{"compound": "Ga2(SO4)(TeO3)(OH)2", "space_group": "P2_1/m", "method": "r2SCAN+rVV10", "rigidity modulus [GPa]": 30.8, "modulus of elasticity in tension [GPa]": 79.0, "Poisson's ratio σ": 0.28, "volumetric mass density [g cm⁻³]": 4.39, "bulk modulus [GPa]": 51.9, "universal elastic anisotropy index": 1.6}
{"compound": "WCo", "space_group": "P6_3/mmc", "method": "DFT-r2SCAN", "ε_2^inter(3 eV)": 25, "ε_2^inter(5 eV)": 13}
{"compound": "C13H16N2S", "space_group": "P-1", "method": "r2SCAN+rVV10 shifted to the HSE06 gap", "n(0)": 1.75, "electronic part of the relative permittivity (ε_el)": 3.08, "n at 589 nm": 1.80, "birefringence Δn at long wavelengths": 0.196, "birefringence at 589 nm": 0.221, "Abbe no.": 25}
{"compound": "Y5AgIn4", "space_group": "P4/mmm", "method": "DFT-r2SCAN", "d_NN(Y–Ag) [angstrom]": 3.12, "d_NN(Y–In) [angstrom]": 3.25}
{"compound": "IrPdZnGa", "space_group": "P4mm", "method": "DFT-r2SCAN", "number of electrons in occupied 5d states per Ir atom": 8.3, "iridium 5d band centre (filled states only, Fermi level at zero) [eV]": -3.25, "number of electrons in occupied 4d states per Pd atom": 9.4, "palladium 4d band centre (filled states only, Fermi level at zero) [eV]": -3.80, "number of electrons in occupied 3d states per Zn atom": 10, "zinc 3d band centre (filled states only, Fermi level at zero) [eV]": -7.64}
{"compound": "NiRhZn6", "space_group": "Fmmm", "method": "DFT-r2SCAN", "CIELAB lightness L*": 82, "color coordinate a*": 3, "CIELAB b*": 7, "CIELAB chroma C*": 8}
{"compound": "Ca2ScSbO6", "space_group": "P2_1/c", "method": "DFT-r2SCAN", "computed spin-orbit-corrected direct band-gap energy [eV]": 4.80}
{"compound": "Cs3Pu4Cl12", "space_group": "Im-3", "method": "r2SCAN+U", "Pu atomic magnetic moment μ(Pu) [μ_B]": 5.32}
{"compound": "Cd4PoSe3", "space_group": "Pmm2", "method": "r2SCAN+rVV10", "computed E_g (direct) [eV]": 0.24, "computed energy gap including spin-orbit interaction [eV]": 0.00}
{"compound": "Cs3TaS4", "space_group": "Pnma", "method": "r2SCAN+rVV10 shifted to the HSE06 gap", "n_a(589 nm)": 2.07, "refractive index along the b axis at 589 nm": 2.08, "RI at 589 nm (along c)": 2.07}
{"compound": "UHBr2", "space_group": "P6_3/mmc", "method": "r2SCAN+rVV10", "net magnetization [μB per atom]": 0.00}
{"compound": "La2MnAlS6", "space_group": "P2_1/c", "method": "DFT-r2SCAN", "m_e* [m_0]": 6.50}